Compound, Case, Method, Remark, Result
an interstitial O2 molecule in amorphous InGaZnO4 (cooled at 3 K/ps), "mean over sites beside voids, Fermi level at the conduction band minimum, against O2 gas", HSE06 (relaxed in HSE06), "a learned potential made the glass; not checked against measurements, and a related check on crystals missed; without dispersion", "defect formation energy, q = 0 1.13 eV; defect formation energy, q = -1 0.45 eV; defect formation energy, q = -2 -0.02 eV"
"OH-terminated m-HfO₂(1̄11) (terminal OH: 2.3 nm⁻², bridging OH: 2.3 nm⁻²)", "O atom (in ClHHfO; bonded to H and Hf, and to Hf of the surface) of the adsorbed product of the step (O)2HfCl2* + H2O → (O)2HfCl(OH)* + HCl (earlier: HfCl4 binds at O-H and loses Cl as HCl, then the grafted group loses Cl as HCl to another O-H), coverage 0.76 per nm²", r2SCAN on r2SCAN+rVV10 geometries, the product may have lower forms, "O Bader charge (ground state) -1.33 e; QTAIM charge of O in the presence of the core hole, including the hole's charge -0.99 e; adsorbate Bader electron gain in the core-hole state (overstates charge transfer) 0.27"
non-crystalline Al₂O₃ carrying 7.2 OH per nm² of surface, "F atom (bonded to Al of the surface) of intact adsorbed SF4, coverage 0.90 per nm²", r2SCAN on r2SCAN+rVV10 geometries, "one small patch, and a learned potential made the glass; the surface is metastable, as it has a lower form; partly dissociated, with a bond stretched by over 18%; at best metastable, as a reacted form is lower", "F Bader charge (ground state) -0.76 e; QTAIM charge of F in the presence of the core hole, including the hole's charge -0.02 e; adsorbate Bader electron gain in the core-hole state (overstates charge transfer) 0.18"
gas-phase reaction GeCl3(NSi2H6) → GeCl3 + NSi2H6, NSi2H6: disilylamido, a collision-limit estimate on PBE0-D3(BJ), not checked against measurements, log₁₀ of the upper-bound high-pressure-limit rate coefficient in s⁻¹ at 200 °C -19.4; log₁₀ of the upper-bound high-pressure-limit rate coefficient in s⁻¹ at 300 °C -12.5; log₁₀ of the upper-bound high-pressure-limit rate coefficient in s⁻¹ at 400 °C -7.7